Calculated properties

Task: estimate the DFT-r2SCAN result for Ag diffusion along the Σ9 (221)[1-10] symmetric tilt grain boundary in fcc Au (remark: this method missed its lab check).
Answer: segregation energy from its most stable site in bulk Au (negative if bound) -0.03 eV